First-principles data

At the hybrid DFT (HSE06) level, H_i near the Al₂O₃/GaN(0001) interface (depth 3.7 Å in amorphous Al₂O₃ from interface 1 (Ga-polar (0001) GaN/a-Al₂O₃), q = +1: bonded to 1 O, q = -1: bonded to 2 Al) (remark: one site in one model; a metastable level; this method missed its lab check; includes rebonding) shows a defect transition level above the valence band of GaN for charge 0 → -1, without lattice relaxation after the transition of 3.59 eV, a reorganization energy in the final charge state, q = 0 → -1 of 2.62 eV and an offset ΔQ of the potential energy minima in the configuration coordinate diagram, 0/-1 of 7.0 amu^½ Å.